DFT results

Within HSE06, an O3≡Si• dangling bond near the SiO₂/Si(110) interface (4.3 Å into the amorphous SiO2 from interface 2, total charge 0, reaction: Si-H + HF → Si-F + H2) (remark: one path at one site in one model; not checked against measurements) is found to have an energy of the transition state relative to the neutral passivated site alone and HF in the gas of 1.52 eV, an energy of the final state relative to the neutral passivated site alone and HF in the gas of -1.08 eV and a reaction energy from separated reactants to separated products of -1.25 eV.

Within HISS, a Si dangling bond (Si₂Ge back-bonds) near the interface of HfO₂/SiO₂ with Si₀.₇₅Ge₀.₂₅(001) strained to the Si lattice (0.4 Å into the Si0.75Ge0.25 from interface 1, the upper (001) face of Si0.75Ge0.25 against SiO2, total charge 0, reaction: Si-H + HF → Si-F + H2) (remark: one path at one site in one model; not checked against measurements) is found to have an energy of the transition state relative to the neutral passivated site alone and HF in the gas of 1.58 eV, an energy of the final state relative to the neutral passivated site alone and HF in the gas of -1.10 eV and a reaction energy from separated reactants to separated products of -0.85 eV.